Relaxed structures from a DFT study of Sn at the coincidence interface of Ru(0001) with Si-terminated 3C-SiC(111)

They can include metastable forms and reference structures, such as a clean host or a free molecule. Learned potentials proposed many of the starting structures, and made any amorphous part.

A periodic cell (C36Ru83Si36Sn), relaxed in r2SCAN with the first 30 atoms held:
156
Lattice="8.1126 4.6838 0 -8.1126 4.6838 0 0 0 25.0647" pbc="T T T"
Si 0.049 0.054 21.236
Si -2.673 1.611 21.236
Si 2.736 1.611 21.236
Si -5.365 3.158 21.236
Si 0.044 3.159 21.236
Si 5.453 3.158 21.236
Si -2.655 4.737 21.236
Si 2.754 4.737 21.236
Si 0.032 6.295 21.236
C 0.943 1.608 21.711
C -1.761 6.291 21.711
C 3.647 6.291 21.711
C -1.761 3.169 21.886
C 3.648 3.169 21.886
C -4.466 4.73 21.921
C 0.943 4.73 21.921
C 6.351 4.73 21.921
C 0.943 7.853 21.886
Ru -1.768 1.61 23.75
Ru 0.943 1.608 23.803
Ru -5.817 3.943 23.75
Ru -0.408 3.943 23.75
Ru 5 3.943 23.75
Ru -3.108 3.953 23.75
Ru 2.301 3.953 23.75
Ru -4.472 6.295 23.75
Ru -1.761 6.291 23.803
Ru 0.937 6.294 23.75
Ru 3.647 6.291 23.803
Ru -0.404 8.637 23.75
Ru -3.105 2.396 0.761
Ru -0.418 2.392 0.759
Ru 2.303 2.396 0.758
Ru -7.167 4.721 0.759
Ru -4.466 4.732 0.767
Ru -1.758 4.72 0.761
Ru 0.944 4.73 0.767
Ru 3.65 4.72 0.762
Ru 6.352 4.732 0.767
Ru -3.123 7.076 0.761
Ru -0.4 7.08 0.76
Ru 2.285 7.076 0.761
Ru -1.76 1.607 2.877
Ru 0.943 1.609 2.914
Ru -0.408 3.95 2.88
Ru 5.002 3.95 2.879
Ru -5.816 3.951 2.878
Ru -3.114 3.954 2.878
Ru 2.294 3.952 2.877
Ru -4.467 6.291 2.88
Ru -1.761 6.292 2.893
Ru 0.942 6.291 2.878
Ru 3.647 6.293 2.894
Ru -0.409 8.638 2.879
Ru -3.114 2.393 5.015
Ru -0.416 2.396 5.016
Ru 2.302 2.393 5.016
Ru -7.172 4.723 5.017
Ru -4.465 4.732 5.035
Ru -1.766 4.732 5.015
Ru 0.941 4.733 5.035
Ru 3.65 4.73 5.015
Ru 6.35 4.731 5.034
Ru -3.111 7.077 5.014
Ru -0.409 7.07 5.014
Ru 2.292 7.072 5.015
Ru -1.77 1.603 7.14
Ru 0.943 1.61 7.146
Ru -5.805 3.949 7.14
Ru -0.415 3.971 7.145
Ru 2.293 3.963 7.139
Ru -4.445 6.292 7.144
Ru -0.422 8.619 7.145
Ru -3.119 3.952 7.17
Ru 5.003 3.957 7.171
Ru -1.761 6.294 7.171
Ru 0.946 6.29 7.17
Ru 3.647 6.293 7.159
Ru -0.427 2.411 9.187
Ru 2.32 2.397 9.186
Ru -7.178 4.708 9.186
Ru -3.125 2.396 9.263
Ru -1.769 4.74 9.286
Ru 0.933 4.715 9.286
Ru 3.656 4.74 9.264
Ru 6.374 4.735 9.286
Ru -4.476 4.752 9.286
Ru -3.103 7.079 9.287
Ru -0.412 7.065 9.285
Ru 2.297 7.064 9.263
Ru -1.868 1.627 11.342
Ru -5.778 3.852 11.342
Ru 2.362 4.035 11.342
Ru -0.398 3.912 11.392
Ru 5.03 3.923 11.355
Ru -3.103 3.993 11.356
Ru -4.504 6.305 11.393
Ru 0.901 6.284 11.356
Ru 3.646 6.293 11.396
Ru -0.382 8.662 11.393
Sn 0.942 1.609 11.46
Ru -1.762 6.293 11.459
Si -2.611 1.602 13.679
Si -5.391 3.213 13.679
Si 0.003 3.237 13.737
Si 5.426 3.218 13.673
Si -2.696 4.681 13.673
Si 2.718 4.685 13.679
Si -5.287 6.287 13.737
Si 0.099 6.283 13.674
Si 0 9.343 13.737
C -1.761 6.289 14.221
C 3.647 6.289 14.236
C 0.943 1.605 14.28
C -1.773 3.168 14.391
C 3.654 3.176 14.391
C -4.462 4.719 14.398
C 0.949 4.736 14.398
C 6.341 4.729 14.398
C 0.947 7.839 14.391
Si 0.943 1.606 16.203
Si -1.761 6.29 16.181
Si 3.647 6.29 16.186
Si -1.766 3.167 16.251
Si 3.649 3.172 16.25
Si -4.465 4.723 16.254
Si 0.947 4.731 16.254
Si 6.347 4.731 16.253
Si 0.946 7.847 16.251
C -3.571 3.153 16.849
C -0.868 4.741 16.84
C 4.54 4.742 16.849
C -3.55 6.29 16.84
C 1.86 6.291 16.849
C -0.867 7.839 16.841
C -0.85 1.608 16.851
C 1.841 3.158 16.851
C -6.275 4.736 16.851
Si -0.852 1.608 18.732
Si -3.569 3.158 18.732
Si 1.841 3.161 18.732
Si -6.273 4.736 18.732
Si -0.865 4.739 18.728
Si 4.542 4.739 18.732
Si -3.553 6.291 18.727
Si 1.855 6.291 18.732
Si -0.865 7.843 18.728
C 0.029 0.03 19.343
C -2.644 1.605 19.346
C 2.765 1.604 19.343
C -5.374 3.185 19.346
C 0.034 3.187 19.342
C 5.442 3.186 19.342
C -2.674 4.714 19.342
C 2.734 4.715 19.346
C 0.061 6.289 19.342

A periodic cell (C36Ru83Si36Sn), relaxed in r2SCAN with the first 30 atoms held:
156
Lattice="8.1126 4.6838 0 -8.1126 4.6838 0 0 0 25.0647" pbc="T T T"
Si 0.049 0.054 21.236
Si -2.673 1.611 21.236
Si 2.736 1.611 21.236
Si -5.365 3.158 21.236
Si 0.044 3.159 21.236
Si 5.453 3.158 21.236
Si -2.655 4.737 21.236
Si 2.754 4.737 21.236
Si 0.032 6.295 21.236
C 0.943 1.608 21.711
C -1.761 6.291 21.711
C 3.647 6.291 21.711
C -1.761 3.169 21.886
C 3.648 3.169 21.886
C -4.466 4.73 21.921
C 0.943 4.73 21.921
C 6.351 4.73 21.921
C 0.943 7.853 21.886
Ru -1.768 1.61 23.75
Ru 0.943 1.608 23.803
Ru -5.817 3.943 23.75
Ru -0.408 3.943 23.75
Ru 5 3.943 23.75
Ru -3.108 3.953 23.75
Ru 2.301 3.953 23.75
Ru -4.472 6.295 23.75
Ru -1.761 6.291 23.803
Ru 0.937 6.294 23.75
Ru 3.647 6.291 23.803
Ru -0.404 8.637 23.75
Ru -3.106 2.399 0.764
Ru -0.421 2.396 0.759
Ru 2.301 2.4 0.762
Ru -7.169 4.722 0.762
Ru -4.467 4.734 0.769
Ru -1.759 4.721 0.761
Ru 0.939 4.732 0.766
Ru 3.649 4.722 0.764
Ru 6.35 4.733 0.768
Ru -3.125 7.079 0.764
Ru -0.401 7.082 0.764
Ru 2.284 7.08 0.764
Ru -1.764 1.615 2.881
Ru 0.94 1.615 2.901
Ru -5.821 3.957 2.885
Ru -3.116 3.958 2.884
Ru -0.412 3.955 2.904
Ru 2.291 3.958 2.882
Ru 4.997 3.955 2.887
Ru -4.471 6.299 2.884
Ru -1.763 6.299 2.897
Ru 0.94 6.297 2.884
Ru 3.646 6.3 2.898
Ru -0.411 8.641 2.885
Ru -3.118 2.402 5.033
Ru -0.417 2.399 5.022
Ru 2.293 2.4 5.031
Ru -7.174 4.737 5.022
Ru -4.475 4.743 5.043
Ru -1.771 4.738 5.021
Ru 0.939 4.744 5.041
Ru 3.645 4.739 5.022
Ru 6.345 4.738 5.04
Ru -3.123 7.088 5.023
Ru -0.411 7.085 5.032
Ru 2.288 7.09 5.022
Ru -1.769 1.627 7.147
Ru 0.945 1.622 7.157
Ru 2.301 3.95 7.151
Ru -5.833 3.971 7.172
Ru -3.132 3.959 7.153
Ru -0.42 3.965 7.168
Ru 4.987 3.966 7.169
Ru -4.478 6.322 7.179
Ru -1.766 6.322 7.15
Ru 0.942 6.326 7.153
Ru 3.643 6.315 7.178
Ru -0.409 8.635 7.177
Ru -0.405 2.364 9.226
Ru 6.352 4.748 9.245
Ru -1.81 4.775 9.217
Ru 0.967 4.764 9.213
Ru -3.115 2.41 9.296
Ru 2.247 2.401 9.308
Ru -7.186 4.78 9.288
Ru -4.482 4.759 9.266
Ru 3.639 4.765 9.268
Ru -3.105 7.092 9.295
Ru -0.425 7.07 9.314
Ru 2.296 7.099 9.289
Ru -1.838 1.554 11.348
Ru 5.009 3.949 11.33
Ru 2.387 4.023 11.345
Ru -4.513 6.315 11.341
Ru -0.41 8.697 11.345
Ru -5.801 3.944 11.355
Ru -3.164 4.014 11.368
Sn -0.422 3.974 11.393
Ru 0.921 6.342 11.374
Ru 3.645 6.341 11.442
Ru -1.808 6.391 11.491
Ru 0.94 1.653 11.857
Si -2.602 1.579 13.654
Si -5.38 3.204 13.658
Si 5.43 3.21 13.658
Si -2.699 4.674 13.675
Si 2.739 4.667 13.654
Si -5.265 6.268 13.68
Si 0.119 6.29 13.679
Si 0.012 9.317 13.675
Si 0.069 3.128 13.873
C -1.748 6.275 14.215
C 3.659 6.276 14.226
C 0.982 1.542 14.26
C -1.743 3.149 14.367
C 3.662 3.156 14.375
C -4.453 4.707 14.393
C 0.956 4.702 14.378
C 6.358 4.713 14.378
C 0.963 7.833 14.386
Si 0.965 1.573 16.213
Si -1.755 3.156 16.242
Si 3.661 3.156 16.234
Si -4.452 4.715 16.246
Si 0.955 4.718 16.247
Si 6.358 4.714 16.236
Si -1.753 6.282 16.174
Si 3.657 6.277 16.173
Si 0.954 7.836 16.242
C -0.834 1.593 16.832
C -3.559 3.141 16.836
C 1.849 3.139 16.835
C -6.26 4.719 16.849
C -0.859 4.73 16.832
C 4.55 4.73 16.834
C -3.54 6.28 16.835
C 1.869 6.277 16.836
C -0.857 7.828 16.834
Si -0.844 1.599 18.726
Si -3.561 3.151 18.726
Si 1.847 3.151 18.727
Si -6.265 4.727 18.735
Si -0.86 4.732 18.724
Si 4.549 4.73 18.723
Si -3.547 6.285 18.724
Si 1.861 6.282 18.726
Si -0.859 7.836 18.724
C 0.036 0.024 19.338
C -2.638 1.598 19.337
C -5.367 3.176 19.338
C 0.039 3.18 19.336
C 5.448 3.18 19.337
C -2.669 4.708 19.337
C 2.74 4.707 19.337
C -5.342 6.282 19.339
C 0.065 6.282 19.337

A periodic cell (C36Ru83Si36Sn), relaxed in r2SCAN with the first 30 atoms held:
156
Lattice="8.1126 4.6838 0 -8.1126 4.6838 0 0 0 25.0647" pbc="T T T"
Si 0.049 0.054 21.236
Si -2.673 1.611 21.236
Si 2.736 1.611 21.236
Si -5.365 3.158 21.236
Si 0.044 3.159 21.236
Si 5.453 3.158 21.236
Si -2.655 4.737 21.236
Si 2.754 4.737 21.236
Si 0.032 6.295 21.236
C 0.943 1.608 21.711
C -1.761 6.291 21.711
C 3.647 6.291 21.711
C -1.761 3.169 21.886
C 3.648 3.169 21.886
C -4.466 4.73 21.921
C 0.943 4.73 21.921
C 6.351 4.73 21.921
C 0.943 7.853 21.886
Ru -1.768 1.61 23.75
Ru 0.943 1.608 23.803
Ru -5.817 3.943 23.75
Ru -0.408 3.943 23.75
Ru 5 3.943 23.75
Ru -3.108 3.953 23.75
Ru 2.301 3.953 23.75
Ru -4.472 6.295 23.75
Ru -1.761 6.291 23.803
Ru 0.937 6.294 23.75
Ru 3.647 6.291 23.803
Ru -0.404 8.637 23.75
Ru -3.101 2.398 0.762
Ru -0.417 2.395 0.771
Ru 2.307 2.398 0.761
Ru -7.164 4.722 0.763
Ru -4.46 4.733 0.77
Ru -1.757 4.721 0.764
Ru 0.947 4.732 0.767
Ru 3.652 4.721 0.766
Ru 6.357 4.733 0.767
Ru -3.12 7.079 0.767
Ru -0.397 7.084 0.765
Ru 2.288 7.078 0.767
Ru -1.757 1.612 2.894
Ru 0.95 1.612 2.907
Ru -5.81 3.954 2.888
Ru -3.107 3.956 2.897
Ru -0.403 3.956 2.894
Ru 2.299 3.955 2.895
Ru 5.005 3.953 2.887
Ru -4.459 6.296 2.886
Ru -1.756 6.298 2.901
Ru 0.948 6.298 2.887
Ru 3.652 6.298 2.9
Ru -0.403 8.642 2.897
Ru -3.111 2.4 5.024
Ru -0.4 2.399 5.049
Ru 2.321 2.401 5.022
Ru -7.158 4.722 5.023
Ru -1.761 4.743 5.024
Ru 0.962 4.748 5.032
Ru 3.654 4.733 5.033
Ru 6.359 4.728 5.034
Ru -3.105 7.084 5.029
Ru -0.395 7.084 5.034
Ru 2.303 7.083 5.029
Ru -4.454 4.738 5.056
Ru -1.763 1.613 7.12
Ru 0.974 1.609 7.111
Ru -0.402 3.985 7.12
Ru -3.101 3.948 7.178
Ru -5.808 3.958 7.173
Ru 2.308 3.952 7.18
Ru 5.007 3.965 7.178
Ru -4.441 6.308 7.171
Ru -1.749 6.31 7.174
Ru 0.963 6.308 7.179
Ru 3.658 6.301 7.18
Ru -0.397 8.639 7.183
Ru -3.137 2.396 9.321
Ru 2.353 2.384 9.304
Ru -7.14 4.716 9.307
Ru -4.453 4.745 9.284
Ru 6.358 4.712 9.302
Ru -1.787 4.782 9.299
Ru 0.987 4.77 9.299
Ru 3.657 4.751 9.299
Ru -3.086 7.09 9.304
Ru -0.4 7.069 9.304
Ru 2.323 7.089 9.305
Sn -0.35 2.396 9.384
Ru -5.767 3.938 11.366
Ru 5.033 3.941 11.37
Ru -3.09 3.999 11.364
Ru 2.327 3.991 11.364
Ru -4.455 6.29 11.361
Ru 0.923 6.3 11.37
Ru -0.38 8.667 11.361
Ru -1.808 1.593 11.47
Ru -0.387 4.028 11.454
Ru -1.744 6.293 11.472
Ru 3.653 6.293 11.475
Ru 1.043 1.557 11.785
Si -2.639 1.589 13.712
Si -5.403 3.205 13.672
Si -0.004 3.209 13.691
Si 5.414 3.204 13.672
Si -2.697 4.671 13.669
Si 2.697 4.669 13.673
Si -5.31 6.277 13.685
Si 0.087 6.27 13.672
Si -0.011 9.347 13.68
C 0.928 1.598 14.216
C -1.77 6.281 14.225
C 3.627 6.278 14.232
C -1.778 3.154 14.383
C 3.638 3.158 14.371
C -4.473 4.717 14.377
C 0.933 4.719 14.389
C 6.333 4.716 14.388
C 0.933 7.84 14.368
Si 0.937 1.599 16.177
Si -1.77 3.161 16.243
Si 3.641 3.16 16.234
Si -4.472 4.722 16.236
Si 0.934 4.722 16.243
Si 6.342 4.72 16.245
Si -1.768 6.284 16.177
Si 3.635 6.283 16.184
Si 0.935 7.844 16.232
C -0.851 1.6 16.833
C -3.579 3.149 16.837
C 1.831 3.147 16.831
C -6.283 4.735 16.828
C -0.876 4.734 16.837
C 4.532 4.734 16.836
C -3.557 6.285 16.833
C 1.849 6.285 16.837
C -0.872 7.833 16.835
Si -0.852 1.604 18.724
Si -3.573 3.156 18.725
Si 1.836 3.155 18.723
Si -6.278 4.735 18.722
Si -0.87 4.735 18.725
Si 4.538 4.734 18.725
Si -3.558 6.287 18.723
Si 1.849 6.288 18.725
Si -0.868 7.839 18.724
C 0.027 0.028 19.338
C -2.647 1.601 19.337
C 2.761 1.601 19.336
C -5.378 3.183 19.337
C 0.031 3.183 19.337
C 5.44 3.182 19.337
C -2.678 4.711 19.338
C 2.73 4.711 19.337
C 0.057 6.286 19.338

A periodic cell (C36Ru83Si36Sn), relaxed in r2SCAN with the first 30 atoms held:
156
Lattice="8.1126 4.6838 0 -8.1126 4.6838 0 0 0 25.0647" pbc="T T T"
Si 0.049 0.054 21.236
Si -2.673 1.611 21.236
Si 2.736 1.611 21.236
Si -5.365 3.158 21.236
Si 0.044 3.159 21.236
Si 5.453 3.158 21.236
Si -2.655 4.737 21.236
Si 2.754 4.737 21.236
Si 0.032 6.295 21.236
C 0.943 1.608 21.711
C -1.761 6.291 21.711
C 3.647 6.291 21.711
C -1.761 3.169 21.886
C 3.648 3.169 21.886
C -4.466 4.73 21.921
C 0.943 4.73 21.921
C 6.351 4.73 21.921
C 0.943 7.853 21.886
Ru -1.768 1.61 23.75
Ru 0.943 1.608 23.803
Ru -5.817 3.943 23.75
Ru -0.408 3.943 23.75
Ru 5 3.943 23.75
Ru -3.108 3.953 23.75
Ru 2.301 3.953 23.75
Ru -4.472 6.295 23.75
Ru -1.761 6.291 23.803
Ru 0.937 6.294 23.75
Ru 3.647 6.291 23.803
Ru -0.404 8.637 23.75
Ru -3.105 2.396 0.761
Ru -0.419 2.393 0.765
Ru 2.304 2.395 0.761
Ru -7.166 4.721 0.761
Ru -4.465 4.731 0.776
Ru -1.759 4.721 0.762
Ru 0.944 4.731 0.772
Ru 3.649 4.72 0.766
Ru 6.352 4.731 0.772
Ru -3.123 7.075 0.761
Ru -0.4 7.079 0.764
Ru 2.287 7.077 0.762
Ru -1.76 1.607 2.885
Ru 0.945 1.608 2.909
Ru -5.818 3.949 2.894
Ru -0.406 3.95 2.888
Ru -3.111 3.951 2.892
Ru 2.295 3.953 2.887
Ru 5.002 3.951 2.885
Ru -4.465 6.293 2.893
Ru -1.762 6.291 2.909
Ru 0.943 6.29 2.887
Ru 3.648 6.293 2.91
Ru -0.41 8.636 2.884
Ru -3.107 2.375 5.018
Ru -0.408 2.391 5.035
Ru 2.287 2.4 5.019
Ru -7.186 4.734 5.019
Ru -1.747 4.733 5.021
Ru 0.943 4.731 5.047
Ru 3.646 4.731 5.036
Ru 6.352 4.731 5.042
Ru -3.102 7.085 5.019
Ru -0.407 7.072 5.035
Ru 2.29 7.06 5.02
Ru -4.465 4.731 5.053
Ru -5.852 3.938 7.098
Ru -3.083 3.926 7.097
Ru -4.456 6.331 7.098
Ru -1.747 1.608 7.171
Ru 0.943 1.614 7.187
Ru 2.294 3.946 7.183
Ru -0.41 3.955 7.184
Ru 4.996 3.964 7.171
Ru -1.755 6.291 7.187
Ru 0.949 6.294 7.183
Ru 3.644 6.29 7.187
Ru -0.416 8.624 7.17
Ru -3.099 2.332 9.305
Ru -0.404 2.396 9.313
Ru 2.267 2.407 9.325
Ru -7.226 4.749 9.305
Sn -4.463 4.733 9.261
Ru -1.731 4.748 9.325
Ru 0.945 4.733 9.3
Ru 3.641 4.731 9.312
Ru 6.353 4.733 9.292
Ru 2.296 7.039 9.325
Ru -3.068 7.115 9.305
Ru -0.405 7.068 9.313
Ru -1.801 1.601 11.369
Ru -5.803 3.917 11.423
Ru -0.382 3.929 11.374
Ru 5.031 3.922 11.369
Ru -3.088 3.977 11.424
Ru 2.303 3.984 11.374
Ru -4.502 6.304 11.423
Ru 0.912 6.283 11.375
Ru -0.398 8.675 11.369
Ru 0.935 1.62 11.514
Ru -1.745 6.296 11.512
Ru 3.644 6.279 11.514
Si -2.609 1.605 13.68
Si -5.397 3.212 13.691
Si 0.018 3.216 13.683
Si 5.422 3.215 13.679
Si -8.1 4.682 13.68
Si -2.687 4.681 13.691
Si 2.713 4.686 13.683
Si -5.315 6.294 13.691
Si 0.093 6.285 13.683
C 0.941 1.606 14.229
C -1.763 6.291 14.229
C 3.647 6.29 14.228
C -1.757 3.166 14.379
C 3.645 3.173 14.379
C -4.466 4.729 14.39
C 0.942 4.729 14.385
C 6.35 4.729 14.381
C 0.938 7.848 14.378
Si 0.941 1.606 16.183
Si -1.76 3.167 16.239
Si 3.646 3.17 16.238
Si -4.466 4.729 16.245
Si 0.942 4.729 16.242
Si 6.351 4.729 16.24
Si -1.762 6.292 16.183
Si 3.648 6.29 16.183
Si 0.94 7.85 16.238
C -0.846 1.607 16.838
C -3.569 3.155 16.838
C 1.837 3.155 16.837
C -6.278 4.74 16.837
C -0.868 4.741 16.837
C 4.541 4.742 16.838
C -3.551 6.293 16.837
C 1.858 6.291 16.837
C -0.867 7.84 16.838
Si -0.85 1.607 18.725
Si -3.569 3.159 18.725
Si 1.839 3.159 18.725
Si -6.275 4.738 18.725
Si -0.866 4.738 18.725
Si 4.543 4.738 18.726
Si -3.554 6.292 18.725
Si 1.855 6.292 18.725
Si -0.865 7.843 18.725
C 0.03 0.031 19.34
C -2.644 1.605 19.34
C 2.764 1.605 19.339
C -5.374 3.186 19.339
C 0.033 3.186 19.339
C 5.442 3.186 19.34
C -2.675 4.715 19.339
C 2.734 4.714 19.339
C 0.061 6.289 19.339

A slab (C36Ru84Si36Sn, net moment 5 μB), relaxed in r2SCAN with the first 30 atoms held:
157
Lattice="8.1126 4.6838 0 -8.1126 4.6838 0 0 0 35.72" pbc="T T F"
Si 0.049 0.054 14.022
Si -2.673 1.611 14.022
Si 2.736 1.611 14.022
Si -5.365 3.158 14.022
Si 0.044 3.159 14.022
Si 5.453 3.158 14.022
Si -2.655 4.737 14.022
Si 2.754 4.737 14.022
Si 0.032 6.295 14.022
C 0.943 1.608 14.496
C -1.761 6.291 14.496
C 3.647 6.291 14.496
C -1.761 3.169 14.671
C 3.648 3.169 14.671
C -4.466 4.73 14.707
C 0.943 4.73 14.707
C 6.351 4.73 14.707
C 0.943 7.853 14.671
Ru -1.768 1.61 16.535
Ru -5.817 3.943 16.535
Ru -0.408 3.943 16.535
Ru 5 3.943 16.535
Ru -3.108 3.953 16.535
Ru 2.301 3.953 16.535
Ru -4.472 6.295 16.535
Ru 0.937 6.294 16.535
Ru -0.404 8.637 16.535
Ru 0.943 1.608 16.589
Ru -1.761 6.291 16.589
Ru 3.647 6.291 16.589
Sn 3.648 3.17 4.436
Si 0.041 0.046 6.488
Si -2.661 1.609 6.488
Si 2.775 1.656 6.495
Si -5.367 3.17 6.488
Si 0.039 3.17 6.488
Si 5.393 3.17 6.495
Si -2.662 4.728 6.488
Si 2.774 4.681 6.495
Si 0.043 6.291 6.488
C 0.953 1.611 7.065
C -1.761 3.169 7.087
C -4.467 4.741 7.071
C 0.953 4.727 7.071
C 6.343 4.724 7.071
C -1.769 6.298 7.065
C 3.645 6.281 7.065
C 0.943 7.853 7.086
C 3.647 3.169 7.25
Si 0.947 1.609 8.981
Si -1.761 3.169 8.991
Si -4.465 4.734 8.988
Si 0.946 4.728 8.988
Si 6.348 4.728 8.988
Si -1.764 6.294 8.981
Si 3.647 6.288 8.981
Si 0.943 7.853 8.991
Si 3.647 3.169 9.08
C -0.855 1.607 9.595
C -3.567 3.165 9.595
C 1.832 3.165 9.626
C -6.27 4.734 9.599
C -0.861 4.735 9.595
C 4.552 4.743 9.626
C -3.554 6.282 9.626
C 1.849 6.291 9.599
C -0.862 7.849 9.599
Si -0.856 1.608 11.5
Si -3.566 3.166 11.5
Si 1.835 3.166 11.516
Si -6.27 4.734 11.501
Si -0.862 4.734 11.5
Si 4.551 4.74 11.516
Si -3.556 6.285 11.516
Si 1.848 6.291 11.501
Si -0.862 7.85 11.501
C 0.032 0.034 12.111
C -2.644 1.61 12.117
C 2.761 1.605 12.116
C -5.373 3.183 12.111
C 0.031 3.184 12.117
C 5.445 3.184 12.116
C -2.67 4.713 12.117
C 2.736 4.718 12.116
C 0.057 6.29 12.111
Ru -3.105 2.395 18.617
Ru -0.421 2.392 18.618
Ru 2.303 2.395 18.617
Ru -7.169 4.718 18.618
Ru -4.467 4.73 18.62
Ru -1.76 4.718 18.618
Ru 0.942 4.73 18.62
Ru 3.648 4.718 18.618
Ru 6.35 4.73 18.62
Ru -3.125 7.075 18.617
Ru -0.401 7.079 18.617
Ru 2.283 7.076 18.618
Ru -1.764 1.606 20.745
Ru -5.822 3.947 20.746
Ru -3.117 3.947 20.745
Ru -0.414 3.947 20.746
Ru 2.292 3.947 20.745
Ru 4.995 3.947 20.746
Ru -4.468 6.289 20.745
Ru 0.94 6.289 20.745
Ru -0.413 8.631 20.745
Ru 0.939 1.605 20.759
Ru -1.765 6.289 20.759
Ru 3.643 6.289 20.759
Ru -3.116 2.386 22.889
Ru -0.418 2.386 22.89
Ru 2.292 2.386 22.89
Ru -7.176 4.723 22.89
Ru -4.471 4.726 22.895
Ru -1.767 4.723 22.89
Ru 0.937 4.726 22.895
Ru 3.641 4.723 22.89
Ru 6.345 4.726 22.895
Ru -3.122 7.07 22.89
Ru -0.412 7.07 22.89
Ru 2.286 7.07 22.89
Ru -1.768 1.604 25.027
Ru 0.936 1.603 25.026
Ru -5.824 3.945 25.027
Ru -3.119 3.945 25.027
Ru -0.416 3.945 25.027
Ru 2.289 3.945 25.027
Ru 4.992 3.945 25.027
Ru -4.472 6.288 25.027
Ru -1.768 6.287 25.026
Ru 0.936 6.288 25.027
Ru 3.64 6.287 25.026
Ru -0.415 8.629 25.027
Ru -3.119 2.384 27.162
Ru -0.414 2.385 27.163
Ru 2.289 2.384 27.162
Ru -7.175 4.727 27.163
Ru -4.47 4.727 27.165
Ru -1.767 4.726 27.163
Ru 0.938 4.727 27.165
Ru 3.642 4.726 27.163
Ru 6.346 4.727 27.165
Ru -3.119 7.069 27.163
Ru -0.415 7.068 27.162
Ru 2.29 7.069 27.163
Ru -1.766 1.605 29.208
Ru 0.937 1.604 29.211
Ru -5.824 3.946 29.208
Ru -3.118 3.945 29.208
Ru -0.415 3.946 29.208
Ru 2.29 3.945 29.208
Ru 4.993 3.946 29.208
Ru -4.47 6.288 29.208
Ru -1.767 6.287 29.211
Ru 0.938 6.288 29.208
Ru 3.641 6.287 29.211
Ru -0.414 8.629 29.208
